ordered CdSe0.25S0.75 (space group R3m, #160), valence-band holes by r²SCAN + SOC -> thermopower at 900 K for a doping level of 1e+18 cm⁻³ 613 μV K⁻¹, thermopower at 900 K for a doping level of 1e+19 cm⁻³ 423 μV K⁻¹, thermopower at 900 K for a doping level of 1e+20 cm⁻³ 238 μV K⁻¹, thermopower at 900 K for a doping level of 1e+21 cm⁻³ 107 μV K⁻¹
calcium dialuminate (CaAl4O7) (space group C2/c, #15), T/K = 300 by DFT (r2SCAN) -> cubic-to-harmonic force ratio in percent at classical thermal displacements 14, percentage contribution of four-phonon processes to the scattering of heat-carrying phonons 10, percentage contribution of tunneling to thermal conductivity 12